We ran r2SCAN on Ra3Pd2AgHg3 in P-62m and found that its ΔEf is -0.45 eV atom⁻¹.

When RbTlCl2 in Fm-3m is calculated with r2SCAN+rVV10, the ΔEf is -1.74 eV atom⁻¹.

When CsMg2SbH2 in P-3m1 is calculated with r2SCAN+rVV10, the ΔEf is -0.42 eV atom⁻¹.

We ran r2SCAN on MgTaN2 in R-3m and found that its ΔEf is -1.25 eV atom⁻¹.

When La2GeCl2 in C2/m is calculated with r2SCAN+rVV10, the ΔEf is -1.92 eV atom⁻¹.

When BaAu2O4 in I41/a is calculated with r2SCAN+rVV10, the ΔEf is -1.26 eV atom⁻¹.

When NaSrInO3 in C2/m is calculated with HSE06, the ΔEf is -1.99 eV atom⁻¹.

When Hg2Ta3S6 in P-6m2 is calculated with vdW-DF-cx, the ΔEf is -0.91 eV atom⁻¹.

When PtScTe4 in P-3m1 is calculated with rev-vdW-DF2, the ΔEf is -0.70 eV atom⁻¹.

When Si2As6O7 in R-3 is calculated with r2SCAN, the ΔEf is -1.40 eV atom⁻¹.

We ran r2SCAN+rVV10 on KSnBr2F in Imm2 and found that its ΔEf is -1.76 eV atom⁻¹.

When AlB2P3O12 in C2 is calculated with r2SCAN, the ΔEf is -2.59 eV atom⁻¹.

We ran r2SCAN on RbLiHg2Sb2 in P-3m1 and found that its ΔEf is -0.38 eV atom⁻¹.

When Zn(SeCN)2 (zinc selenocyanate) in P212121 is calculated with r2SCAN, the ΔEf is 0.13 eV atom⁻¹.

We ran PBEsol on Ti2CSb in P63/mmc and found that its ΔEf is -0.77 eV atom⁻¹.

We ran r2SCAN on TiCo2Rh in P4/mmm and found that its ΔEf is -0.37 eV atom⁻¹.

When YScCF2 in P3m1 is calculated with r2SCAN+rVV10, the ΔEf is -2.70 eV atom⁻¹.

When GeSbCl in Pnnm is calculated with r2SCAN+D4, the ΔEf is -0.43 eV atom⁻¹.

We ran PBEsol on Nd3CuSnS7 in P63 and found that its ΔEf is -1.49 eV atom⁻¹.

We ran r2SCAN+rVV10 on CdSnSiS4 in I-4 and found that its ΔEf is -0.64 eV atom⁻¹.

When Ca2MgGaN3 in Cm is calculated with LDA, the ΔEf is -1.04 eV atom⁻¹.

When YHBr in R-3m is calculated with PBE, the ΔEf is -1.28 eV atom⁻¹.

We ran PBEsol on Ti4NbTc in C2/m and found that its ΔEf is -0.15 eV atom⁻¹.

When LiNi2Ga3 in P-3m1 is calculated with r2SCAN, the ΔEf is -0.36 eV atom⁻¹.